rhombohedral B13C2, substitutional gallium on the boron site (next to 5 B and 1 C), 1 in 52
functional: SevenNet-0 (machine-learned potential)
substitution energy: 1.8 eV

lanthanum fluorosulfide (LaSF) [P-6m2], substitutional oxygen on the fluorine site, 1 in 18
functional: WC
remark: doubtful: it includes the strain energy of another functional's geometry
substitution energy: 2.5 eV

Sb2Te3 [P-3m1], sheet, 1 layer
functional: HSE06+D3
theoretical smallest direct gap: 1.159 eV

Y2Sn3Sb [I41/amd], neutral Y-on-Sn antisite (12-fold site), 24-atom cell
functional: r2SCAN meta-GGA
mean outward shift of the defect site's first shell of neighbours: -0.071 Å
largest shift of a host atom: 0.400 Å

VSnS2Se2 [Pm]
functional: HSE06+D3(BJ)
largest spin moment on one atom: 1.569 μB

Zn3Ta2O8 [C2/c], substitutional germanium on the zinc site (site 1 of 2), 1 in 6
functional: HSE06 hybrid DFT
substitution energy: 2.2 eV

Ga4Al4N7As [Cm]
functional: DFT-LDA
remark: doubtful: it includes the strain energy of another functional's geometry
formation energy: -1.0 eV/atom

InNiO3 [R3c]
functional: HSE06 hybrid DFT
remark: doubtful: it includes the strain energy of another functional's geometry
formation energy: -1.3 eV/atom

PbSnSe2 (100) [P4/nmm], 6.5 Å film
functional: r2SCAN meta-GGA
surface energy: 0.4 J/m2

LaIrO4 (001) [P21/c], 11.1 Å film
functional: MACE-MPA-0 (machine-learned potential)
surface energy: 0.9 J/m2

YPdZn4 [F-43m], Hf substituting for Y, 1 in 4
functional: r2SCAN meta-GGA
remark: doubtful: the cells may differ in a second way, such as a distortion that only some of them made, so their differences needn't come from the stated change
substitution energy: 1.0 eV

InAlBi2 [I-42d], Zn substituting for In, 1 in 8
functional: r2SCAN meta-GGA
lattice constant a: 6.518 Å
lattice constant c: 13.08 Å
mean distance from the doped site to its 4 nearest neighbours: 2.735 Å
change in volume per atom: -1.448 %

Ba3ScZr2O9 [P-3m1], neutral vacant oxygen site (next to 2 Zr), 30-atom cell, from the pure elements
functional: DFT-LDA
remark: doubtful: it includes the strain energy of another functional's geometry
formation energy: 1.3 eV

InSn2 (001) [I4/mmm], 14.7 Å film
functional: MACE-MPA-0 (machine-learned potential)
surface energy: 0.4 J/m2

InAl3As3Sb [R3m], neutral indium self-interstitial, 32-atom cell
functional: DFT (PBEsol)
theoretical gap between filled and empty levels: 0.000 eV

Pa3P4 [I-43d], neutral interstitial hydrogen, 28-atom cell, Pa-rich
functional: DFT (PBEsol)
formation energy: 0.2 eV

Ni5Ge (010) [Cmmm], 5.2 Å film
functional: PBEsol+SOC
surface energy: 2.7 J/m2

CsMo3Te3 [P63/m]
functional: DFT-LDA
remark: doubtful: it includes the strain energy of another functional's geometry
formation energy: -0.5 eV/atom

Co3Si [P63/mmc], substitutional lead on the cobalt site, 1 in 18
functional: r2SCAN meta-GGA
substitution energy: 3.8 eV

V3FeGaSe8 [R3m], neutral vacant selenium site (next to 1 Ga and 3 V), 26-atom cell, from the pure elements
functional: DFT (PBEsol)
remark: doubtful
formation energy: 2.4 eV

Ag7InSn2 [C2/m]
functional: vdW-DF-cx
theoretical band gap: 0.0 eV

NiPtBi2 (11-20) [P-3m1], 10.7 Å film
functional: HSE06 hybrid DFT
work function: 4.3 eV

KNaGe2As2 (11-20) [P3m1], 5.7 Å film
functional: r2SCAN meta-GGA
electron affinity: 2.5 eV

Al2PSb (010) [Pmc21], 14.2 Å film
functional: DFT (PBEsol)
surface energy: 0.6 J/m2

Ti5Pd [Cmmm]
functional: r2SCAN meta-GGA
lattice constant a: 4.411 Å
lattice constant b: 13.83 Å
lattice constant c: 3.239 Å

Ge5Si [P21/m], (100) surface, 13.8 Å film, hydrogen-capped
functional: r²SCAN+SOC
surface energy relative to the bulk and H2 molecules: 0.467 J/m²

Hf4ZrSnN8 [Amm2]
functional: HSE06 hybrid DFT
density: 10.33 g/cm³
mean distance to the nearest neighbour: 2.142 Å
lattice constant a: 10.48 Å
lattice constant b: 3.091 Å
lattice constant c: 10.29 Å
mean distance from Zr to its 6 nearest neighbours: 2.298 Å

V7Ir [I4/mmm], substitutional manganese on the vanadium site (site 2 of 3), 1 in 28
functional: r2SCAN meta-GGA
density of states within about 0.4 eV of the Fermi level: 0.878 states/eV per atom

WAlO4 [C2/m], substitutional tantalum on the aluminum site, 25% Ta
functional: r2SCAN meta-GGA
lattice constant a: 9.320 Å
lattice constant b: 5.743 Å
lattice constant c: 4.617 Å
mean distance from the doped site to its 6 nearest neighbours: 1.970 Å
change in volume per atom: 3.973 %

ZrCuGe2 [P4/nmm], Si substituting for Ge (4-fold site), 1 in 16
functional: HSE06 hybrid DFT
substitution energy: 0.0 eV

Al7P3As3Sb [Imm2], neutral vacant arsenic site (site 3 of 3), 28-atom cell, from the pure elements
functional: optB88-vdW
remark: doubtful: it includes the strain energy of another functional's geometry
formation energy: 3.7 eV

BaPbZr2O6 [Cm], substitutional nitrogen on the oxygen site (site 2 of 4), 1 in 24
functional: r2SCAN meta-GGA
lattice constant a: 5.948 Å
lattice constant b: 5.899 Å
lattice constant c: 8.404 Å
mean distance from the doped site to its 3 nearest neighbours: 2.332 Å
change in volume per atom: -0.285 %